First-principles data

PBE gives the (001) face of B20 PtGa (7.5 Å film) a mean distance to the nearest neighbour of 2.565 Å, a distance between the film's outermost nuclei of 5.695 Å and a shortest distance between two atoms of 2.529 Å.

PBE gives the (110) face of FeNi3B2 [No. 42] (3.6 Å film) a mean distance to the nearest neighbour of 1.943 Å, a distance between the film's outermost nuclei of 2.541 Å and a shortest distance between two atoms of 1.823 Å.

LDA gives the (100) surface of alpha-cristobalite-like CO2 [P41212] (4.0 Å film) a mean distance to the nearest neighbour of 1.241 Å, a distance between the film's outermost nuclei of 4.487 Å and a shortest distance between two atoms of 1.186 Å.

PBEsol predicts that the (100) face of TiWO5 [No. 31] (3.8 Å film) has a mean distance to the nearest neighbour of 1.778 Å, a distance between the film's outermost nuclei of 2.984 Å and a shortest distance between two atoms of 1.725 Å.